## bare, unpassivated (10-10) AlN, Co atom (bonded to 7 C, and to Al of the surface) of intact adsorbed CoCp(CO)2, adsorbed at a surface density of 1.08 × 10¹⁴ per cm²
PBEsol ΔSCF on r²SCAN+rVV10 geometries results
remark: not checked against measurements; less sure for a transition metal in a compound
Co 2p3/2 chemical shift referenced to Co bonded to 7 C in gaseous cyclopentadienylcobalt dicarbonyl: -0.93 eV

## intermediate in the aqueous cleavage of the Si-Br bond of Si(SiH3)3-Br (a cluster model of silicon after a halogen's etch) by F⁻, 2 further explicit waters, etchant at 1 mol/L, associative path; at this point: adduct
ωB97M-V/SMD//B3LYP-D4 results
bond order (Wiberg) of the Si–Br linkage to the departing fragment: 0.23
intrinsic atomic orbital partial charge on the central silicon atom: 0.46 e
IAO charge q(Br) of the leaving atom: -0.71 e
Wiberg bond index (WBI) for the new Si-F bond: 0.47

## B1 MgO, point defect Au_Mg, charge +2, spin 1/2, about D4h symmetry, nucleus: O with 5 Mg at 2.08 to 2.13 Å and 1 Au at 2.21 Å, 2.21 Å from the atom with the most spin, mean of 2 alike
HSE results
Np↑ − Np↓ in the atom's PAW sphere: 0.207 electrons

## supported Mo_6 cluster on bare m-ZrO2(-111), unreacted with the surface
rev-vdW-DF2 results
remark: the same calculation in r2SCAN+rVV10 missed its lab check
relative energy of the upright or heaped isomer with respect to the flat-lying isomer: -1.18 eV

## fluorinated ZnO(10-10) (wurtzite) with F at 11.9 per nm², reacted SiH2Cl2 (split into ClFH2Si (with F from the slab, with no bond to the surface) and Cl (on Zn)), adsorbed at a surface density of 0.75 × 10¹⁴ per cm²
r²SCAN on r²SCAN+rVV10 geometries results
remark: the surface is metastable, as it has a lower form; other products may be lower
change in the vacuum energy level from the adsorbate-free to the adsorbate-covered surface: -0.35 eV

## non-crystalline In-Ga oxide of metal composition In:Ga = 2:1, 10 O atoms (those within 4 Å of the defect) at interstitial H (charge -1; as H on metal; nearest metals In at 1.8 Å, In at 1.9 Å, In at 2.9 Å, In at 3.0 Å and Ga at 3.7 Å)
r²SCAN results
remark: not checked against measurements; a learned potential made the glass; usually not the lowest form at this charge; without the cell's charged background, about 0.2 eV higher per unit of positive charge
mean O 1s binding energy shift in the initial-state approximation, relative to the same atoms without the defect: -0.24 eV

## β-Si3N4(0001) with surface densities of 6.0 nm⁻² for NH2 and 6.0 nm⁻² for NH, band of the antisymmetric Si-N stretch of NH2 bonded to two Si (mixed with the bend of NH bonded to two Si; 2 modes per cell) at the reacting site after the step N-MoF5* + N2H4 → N-MoF4(NHNH2)* + HF (earlier: MoF6 binds at N-H and loses F as HF; one surface proton had also moved), slab model with a cell area of 1.5 nm²
GGA-PBEsol results
remark: such values missed their lab check in r2SCAN+rVV10; the product may have lower forms; less sure, as it couples to atoms that were held
ω_harm (intensity-weighted mean): 737 1/cm

## (110) surface of silicon with every outermost atom terminated by a single fluorine atom, etch step (*Si)(*SiF)2SiF + F2(g) → (*Si)(*SiF)SiF2 + *SiF2 (F2 breaking the Si-Si chain bond), lateral cell size: 1.25 nm²
transition-state theory on r²SCAN+rVV10 results
remark: this method missed its lab check on barriers; a lower path may exist; for an etchant aimed at that atom, though a free one may go elsewhere
log10 of the rate of passage through the TS in s⁻¹ per free site from the gas-phase reactant at 1 Torr and 25 °C: 3.3
log10 of the rate of passage through the TS in s⁻¹ per free site from the gas-phase reactant at 1 Torr and 250 °C: 3.4
log10 of the rate of passage through the TS in s⁻¹ per free site from the gas-phase reactant at 1 Torr and 600 °C: 3.6
log base 10 of the per-second reaction rate constant of the adsorbed species at 25 °C: 10.2
log base 10 of the per-second reaction rate constant of the adsorbed species at 250 °C: 11.1

## diffusion of the Si vacancy along the coincidence interface of C54 TiSi2(001) with N-terminated TiN(111), matched at 7:19 surface cells, rotated by 4.2°, TiN strained by -3.1% and -3.6%, with a the shortest axis and c the longest
r²SCAN results
remark: this method missed its lab check; an idealized interface
ΔEm ([110]): 1.03 eV
Ea for in-plane migration perpendicular to [110]: 1.03 eV
lowest activation energy for migration along the boundary minus that in the bulk: 0.64 eV
migration barrier in the easiest direction minus the bulk's, plus the segregation energy: -2.36 eV

## regular Si-Si bond with added H and OH near the interface of SiO2 on Si0.75Ge0.25(001) strained to Si, 1.6 Å from interface 1 on the Si0.75Ge0.25 side
HSE results
remark: one site in one model; its depth differs with its charge
net spin magnetic moment in charge state +2: 0.00 μB

## tetragonal TiSrO3, point defect Au_Ti, net spin moment: 1 μB for charge 0, 0 μB for charge -1
DD-r²SCAN results
remark: one charge is never the lowest (negative U); depends on the cell's size; may include a distortion of the host itself; such values missed their lab check
ΔE_rel at q = 0, initial geometry q = -1: 1.20 eV
Huang–Rhys factor S for relaxation in charge state 0 from the geometry of charge state -1: 46
energy of the effective phonon mode at charge 0, 1D configuration coordinate for the 0/-1 transition: 21 meV
ΔE_rel at q = -1, initial geometry q = 0: 1.25 eV
Huang–Rhys factor S for relaxation in charge state -1 from the geometry of charge state 0: 48
energy of the effective phonon mode at charge -1, 1D configuration coordinate for the 0/-1 transition: 21 meV

## PdSi (space group Pnma, orthorhombic), MnP-type, b < a < c, (001)[010] shear, all other stress components relaxed
r²SCAN results
remark: the structure may change to another form before the highest stress
strain energy at 11.4% shear strain: 46.4 meV atom⁻¹
strain energy at 12.2% shear strain: 52.4 meV atom⁻¹
strain energy at 14% shear strain: 63.7 meV atom⁻¹

## adsorbed CH2CHC on Ir(100)
rev-vdW-DF2 results
remark: this method missed its lab check
ΔE_form (ref. CH4(g) and H2(g)): 2.14 eV

## ZnO (P63mc) with H on 1.39% of the O sites (5.9×10²⁰ cm⁻³), periodic array of neutral dopants, at the undoped r2SCAN lattice, no spin-orbit coupling
LAK on r²SCAN geometries results
remark: not checked against measurements
ΔE_VBM (doped minus undoped, host cores aligned): -0.025 eV
unfolded spectral weight of the valence band maximum: 95 %
atom-projected weight of H at the valence band edge EV: 0.0 %
energy shift of the bottom of the conduction band on doping, with the cores of the host atoms lined up: 0.088 eV
spectral weight PKm(k) of the conduction band edge state: 97 %
fraction of the conduction band edge state on hydrogen: 1.2 %

## surface obtained by adding 1.2 Br atoms per nm² to bare Mo(110), recoil ejection of MoBr from the surface, outward-normal kick to the whole MoBr group incl. shared ligands, 10 Mo-Mo and 2 Br-Mo bonds to the surface, Mo 2.09 Å below the highest atom, 0.84 nm² cell, 0 K, single trajectory at 9.467 eV recoil
r²SCAN molecular dynamics results
change in potential energy ΔU at t = 172.03 fs: 7.53 eV
change in potential energy ΔU at t = 232.03 fs: 7.82 eV
change in potential energy ΔU at t = 316.03 fs: 8.13 eV

## formation of the [Fe(C10H12N2O8)(H2O)]⁻ anion by H⁺ release from aqueous [Fe(C10H13N2O8)(H2O)], ligand, in any protonation state: ethylenediaminetetraacetate
r²SCAN-D4/SMD//B3LYP-D4 with 12 explicit outer waters results
remark: the same calculation in ωB97M-V/SMD missed its lab check; the method's mean absolute error on like measurements is 2.6 log units
pKa (25 °C): -0.1

## interstitial-type O defect near the interface of a monoclinic HfO2(001) layer on non-crystalline SiO2, 2.2 Å into the monoclinic HfO2 from interface 1, bonded to 2 Hf + 1 O at charge +2, bonded to 2 Hf + 1 Si at charge -2
r²SCAN results
remark: one site in one model; shallow levels aren't counted; the defect moves or rebonds away from this site; its depth differs with its charge
stable charge state with the Fermi level at the VBM of monoclinic HfO2: 2 e
most stable charge state with the Fermi level at the conduction-band minimum of monoclinic HfO2: -2 e

## RhCp(CO)2 adsorbed on Rh(100)
detailed balance with unit sticking on optB88-vdW//rev-vdW-DF2 results
remark: the same calculation in rev-vdW-DF2 missed its lab check on binding energies; an adsorbate's ring lies on the surface, and has nearly left its metal
log10 of the thermal desorption rate constant k_des in s⁻¹ at 200 °C: -23.8
log10 of the thermal desorption rate constant k_des in s⁻¹ at 300 °C: -16.4
log10 of the thermal desorption rate constant k_des in s⁻¹ at 400 °C: -11.2

## Si2H6* + Cl* → SiH3SiH2* + HCl* step on Si-terminated Mo3Si(110) bearing a Cl precoverage of 8.9 atoms per nm², periodic surface cell of 1.35 square nanometres
harmonic transition-state theory on optB88-vdW//rev-vdW-DF2 results
remark: the same calculation in rev-vdW-DF2 missed its lab check on clean surfaces' barriers; an adsorbed state may be short-lived; the layer rearranges into a higher form than its reference, and a lower one may exist; the barrier may be too high, as the path starts above the reactants' lowest state; the surface itself rearranges
log10 of the forward rate constant in s⁻¹ at 200 °C, per site at unit coverages: -7.1
log10 of the forward rate constant in s⁻¹ at 300 °C, per site at unit coverages: -4.0
log10 of the forward rate constant in s⁻¹ at 400 °C, per site at unit coverages: -1.8

## Zr at the Cu(111)/h-BN interface (coherent, 2 BN layers), area per solute 0.66 nm², supercell with 1:1 surface cells, rotation angle 0°, in-plane strains in BN of 0.7% and 0.7%
r²SCAN+rVV10 results
remark: the same calculation in r2SCAN missed its lab check; an idealized interface, with no sites tried inside the BN; includes a transfer of charge that parted faces wouldn't have
Rice-Wang change in work of separation per solute atom, solute on the BN fracture surface (negative if embrittling): 4.88 eV
ΔW_sep/A, solute on the BN fracture surface: 1.19 J/m2

## CdMg3Te4 (space group P-43m, cubic), point defect N_i, chemically ordered alloy, growth conditions giving the lowest formation energy, Δμ(N) = -1.03 eV with respect to elemental N
r²SCAN+rVV10 with HSE06 band edges results
remark: a lower state may be missing; not checked against measurements
defect formation energy E^f for a mid-gap Fermi level: 3.75 eV

## diffusion of the pair of substitutional Ge and a vacancy on Si sites along the (114)[1-10] symmetric tilt grain boundary in C11b WSi2
r²SCAN results
remark: not checked against measurements
ΔEm ([1-10]): 1.87 eV
ΔEm ([22-1]): 2.73 eV
lowest activation energy for migration along the boundary minus that in the bulk: 1.05 eV

## Ga2O3 in the amorphous state, O atom (bonded to 3 Ga; 3.36 Å from the defect) at interstitial H (charge -1; as a hydroxyl; nearest metals Ga at 2.4 Å, Ga at 2.5 Å, Ga at 2.6 Å, Ga at 2.6 Å and Ga at 2.9 Å)
HSE06 on r²SCAN geometries results
remark: such values missed their lab check; a learned potential made the glass; metals trap two of the electrons; includes a lasting rearrangement of the glass
¹⁷O quadrupolar coupling constant C_Q: 4.85 MHz

## bare monoclinic HfO2(-111), band of the Hf-F stretch of F bonded to Hf and Mo (mixed with the Mo-F stretch of F bonded to Hf and Mo; the 2nd highest in wavenumber of 3 such; one mode per cell) at the reacting site after the step MoF6 → MoF5* + F*, 1.3 nm² cell
rev-vdW-DF2 results
remark: not checked against measurements; other bonds also changed, which the equation doesn't show; the product may have lower forms
IR intensity per cell from the dynamic dipole normal to the surface: 6.5 km/mol